First-principles data

Ca2SnPCl3 (space group P4/mmm), neutral Cl vacancy (next to 2 Ca and 2 Sn), 28-atom cell, from the pure elements; PBE; energy of formation 2.89 eV
SnGeSi₄N₈ (space group R3m), neutral missing nitrogen atom (VN) (next to 1 Ge and 3 Si), 28-atom supercell, elemental reference states; PET-OMat-S (machine-learned potential); energy of formation 2.99 eV
In₂GaAlO₆ (space group R3), neutral missing oxygen atom (VO) (site 1 of 2), 40-atom supercell, elemental reference states; MACE-MPA-0 (machine-learned potential); energy of formation 5.03 eV
ordered GaP₀.₅As₀.₅ (space group R3m), neutral missing gallium atom (VGa) (next to 1 As and 3 P), 32-atom supercell, elemental reference states; WC (remark: doubtful: it includes the strain energy of another functional's geometry); energy of formation 3.62 eV
Ge3N4 (space group I-43d), neutral Li interstitial, 28-atom cell, from the pure elements; SevenNet-l3i5 (machine-learned potential); energy of formation 1.62 eV
ZrSn₃S₈ (space group C2/m), neutral missing sulfur atom (VS) (site 1 of 4), 24-atom supercell, elemental reference states; MACE-MPA-0 (machine-learned potential) (remark: doubtful: it includes the strain energy of another functional's geometry); energy of formation 1.35 eV
Ti₂CN (space group R3̄m), neutral missing carbon atom (VC), 32-atom supercell, elemental reference states; PET-OMAD-S (machine-learned potential); energy of formation 1.20 eV
ScZnInO₄ (space group R3m), neutral missing indium atom (VIn), 28-atom supercell, elemental reference states; r2SCAN; energy of formation 9.28 eV
ZnAl2 (space group P-3m1), neutral C interstitial, 24-atom cell, Zn-rich; PBEsol (remark: doubtful); energy of formation 1.37 eV
MoN (space group P6₃/mmc), neutral missing nitrogen atom (VN), 32-atom simulation cell, Mo-rich chemical potentials; PBE (remark: doubtful: it includes the strain energy of another functional's geometry); energy of formation 0.30 eV
TiHfCN (space group R3m), neutral missing carbon atom (VC) (next to 6 Ti), 32-atom supercell, elemental reference states; r2SCAN (remark: doubtful: it includes the strain energy of another functional's geometry); energy of formation 1.42 eV
KAuCl₄ (space group P2₁/c), neutral missing chlorine atom (VCl) (site 2 of 4), 24-atom supercell, elemental reference states; PET-OMat-S (machine-learned potential); energy of formation 1.69 eV
Mg₂Cu₃Zn (space group R3̄m), neutral missing zinc atom (VZn), 24-atom supercell, elemental reference states; PBE; energy of formation 1.22 eV
tetragonal PbTiO₃, neutral missing oxygen atom (VO) (1-fold site), 30-atom supercell, elemental reference states; PBEsol; energy of formation 4.96 eV
TaW₂Mo₂N₅ (space group P3m1), neutral missing tungsten atom (VW) (site 1 of 2), 40-atom supercell, elemental reference states; LDA (remark: doubtful: it includes the strain energy of another functional's geometry); energy of formation -0.40 eV
Si₃CGe₂ (space group P3m1), neutral missing silicon atom (VSi) (next to 1 C), 24-atom supercell, elemental reference states; PBEsol (remark: doubtful); energy of formation 1.61 eV